DFT results

With r²SCAN, we obtain for a 2D sheet of indium gallium selenide InGaSe2 (P3m1, no. 156) (2 layers) an electron affinity of 4.48 eV. Calculations on the (001) surface of monoclinic AlNbO4 (C2/m) (12.3 Å film) with GGA-PBE yield an electron affinity of 3.62 eV. With GGA-PBEsol, we obtain for a (11-20)-oriented CdGeO3 surface (R-3c, no. 167) (5.3 Å film) an electron affinity of 5.02 eV. With LDA, we obtain for the (11-20) surface of zinc zirconium oxide ZnZrO3 (R3c, no. 161) (7.9 Å film) an electron affinity of 3.26 eV. With LDA, we obtain for a 2D sheet of ZrTi3N4Cl4 (Cmm2, no. 35) (1 layer) (remark: doubtful) an electron affinity of 6.02 eV. Calculations on a 2D sheet of Ga6Te2SeS3 with LDA (remark: doubtful) yield an electron affinity of 4.72 eV. Calculations on a (100)-oriented theta-Al2O3 surface (C2/m, no. 12) (17.4 Å film) with r²SCAN yield an electron affinity of 1.89 eV. Measurements on Al2O3 (phase not stated) find an electron affinity of 1.92 eV. With PBE+D3(BJ), we obtain for a 2D sheet of In2SeS (R3m, no. 160) (4 layers) (remark: doubtful) an electron affinity of 4.53 eV. With HSE06@PBE, we obtain for a (110)-oriented rutile GeO2 surface (P4_2/mnm, no. 136) (15.9 Å film) an electron affinity of 6.33 eV. With LDA, we obtain for a 2D sheet of Si3H (with Cl for the outermost H) an electron affinity of 5.06 eV. With HSE06@PBE, we obtain for a 2D sheet of tungsten molybdenum sulfide WMoS4 (Pm, no. 6) (2 layers) (remark: doubtful) an electron affinity of 3.78 eV. Calculations on the (100) surface of HfO2 (P42/nmc) (5.4 Å film) with GGA-PBE yield an electron affinity of 2.24 eV. As measured, HfO2 (phase not stated) has an electron affinity of 2.7 eV. Calculations on a (100)-oriented In3Ga2P3As2 surface (Imm2, no. 44) (8.3 Å film) with RPBE yield an electron affinity of 3.64 eV. Calculations on the (11-20) surface of AgCuI2 (P3m1) (10.8 Å film) with r²SCAN yield an electron affinity of 3.49 eV. With GGA-PBEsol, we obtain for a 2D sheet of InSb3Se4TeS (remark: doubtful) an electron affinity of 4.76 eV. Calculations on a 2D sheet of Bi2Sb2S3Te3 with PW91 yield an electron affinity of 4.86 eV. Calculations on the (11-20) surface of Ga2PAs (P3m1) (7.8 Å film) with LDA+SOC yield an electron affinity of 4.10 eV. Calculations on a (110)-oriented CaHF surface (F-43m, no. 216) (9.7 Å film) with GGA-PBEsol yield an electron affinity of 0.91 eV. Calculations on a 2D sheet of SnSSe (P-3m1, no. 164) (3 layers) with PBE+D3(BJ)+SOC (remark: doubtful) yield an electron affinity of 5.41 eV. With GGA-PBEsol, we obtain for a (001)-oriented pyrite-type RuTe2 surface (9.6 Å film) an electron affinity of 4.42 eV. Calculations on the (11-20) surface of Ag2CeAs2 (P-3m1) (8.7 Å film) with GGA-PBE yield an electron affinity of 4.07 eV. With GGA-PBEsol, we obtain for a (010)-oriented CuGaSeTe surface (Cc, no. 9) (4.1 Å film) an electron affinity of 3.82 eV. With PBE+D3(BJ), we obtain for a (0001)-oriented hexagonal Na3P surface (17.7 Å film) an electron affinity of 2.23 eV. Calculations on a 2D sheet of NbSe2Br2 (P-1, no. 2) (1 layer) with GGA-PBEsol yield an electron affinity of 4.21 eV.